Calculated properties

We ran r²SCAN with HSE06 band edges on a scandium-for-silicon substitution (ScSi) in 4H-silicon carbide (space group P63mc) (substitutional site 2a, coordination number 4 with C ligands, mean bond length at the site 1.88 Å) (remark: a further charge may be stable; this method missed its lab check) and found that its highest stable charge is 0.00 e and its lowest stable charge is -1 e. When a gold-for-tungsten substitution (AuW) in tungstenite (tungsten disulfide) (space group P63/mmc) is calculated with r²SCAN+rVV10 with HSE06 band edges, the highest stable charge is 1 e. When a tantalum-for-indium substitution (TaIn) in cubic ordered In0.75Al0.25As (space group P-43m) (ordered alloy) is calculated with DD-RSH-CAM, the highest stable charge is 2 e and the lowest stable charge is 0.00 e. We ran r²SCAN with HSE06 band edges on the boron interstitial (B_{i}) in α-quartz silica (space group P3221) (remark: a lower state may be missing; a further charge may be stable) and found that its highest stable charge is 3 e and its lowest stable charge is -2 e. We ran HSE on the gold interstitial (Au_{i}) in 2H-molybdenum disulfide (remark: a lower state may be missing; a further charge may be stable; this method missed its lab check) and found that its highest stable charge is 1 e and its lowest stable charge is -1 e. We ran DD-RSH-CAM on the zinc interstitial (Zn_{i}) in gamma-indium monoselenide (space group R3m) (remark: a further charge may be stable; a lower state may be missing; this method missed its lab check) and found that its highest stable charge is 2 e and its lowest stable charge is 0.00 e. We ran HSE on a hydrogen-for-nitrogen substitution (HN) in monoclinic Al7BN8 (space group Cm) (ordered alloy, Wyckoff position 2a, neighbors: 1 B + 3 Al, mean distance 1.83 Å) and found that its highest stable charge is 2 e. We ran r²SCAN with HSE06 band edges on the nitrogen interstitial (N_{i}) in tetragonal barium titanate (remark: the perfect host is probably unstable at 0 K; a lower state may be missing; a further charge may be stable) and found that its highest stable charge is 3 e and its lowest stable charge is -1 e. We ran r²SCAN with HSE06 band edges on an yttrium-for-hafnium substitution (YHf) in ferroelectric orthorhombic hafnium oxide (remark: this method missed its lab check) and found that its highest stable charge is 1 e and its lowest stable charge is -1 e. We ran DD-RSH-CAM on a carbon-for-zinc substitution (CZn) in inverse spinel zinc orthostannate (space group P4122) (substitutional site 4a, coordination number 6 with O ligands, mean bond length at the site 2.13 Å) (remark: a lower state may be missing; a further charge may be stable) and found that its highest stable charge is 2 e and its lowest stable charge is 0.00 e. When a hydrogen-for-oxygen substitution (HO) in rhombohedral perovskite lanthanum aluminate is calculated with r²SCAN with HSE06 band edges (remark: a further charge may be stable; this method missed its lab check), the highest stable charge is 1 e and the lowest stable charge is 0.00 e. We ran DD-RSH-CAM on a fluorine-for-silicon substitution (FSi) in FeSi-type ruthenium monosilicide (remark: this method missed its lab check) and found that its highest stable charge is 1 e and its lowest stable charge is -1 e. When a fluorine-for-oxygen substitution (FO) in ceria (CeO2) is calculated with r²SCAN with HSE06 band edges (remark: a further charge may be stable; this method missed its lab check), the highest stable charge is 1 e and the lowest stable charge is 0.00 e. We ran r²SCAN with HSE06 band edges on interstitial Al in HfSiO4 (space group I41/amd) (remark: a lower state may be missing) and found that its highest stable charge is 3 e. When a gallium-for-antimony substitution (GaSb) in α-antimony telluride is calculated with DD-RSH-CAM (remark: a further charge may be stable; this method missed its lab check), the highest stable charge is 0.00 e. When an oxygen-for-nitrogen substitution (ON) in wurtzite gallium nitride (space group P63mc) is calculated with r²SCAN with HSE06 band edges (remark: this method missed its lab check), the highest stable charge is 1 e and the lowest stable charge is 0.00 e.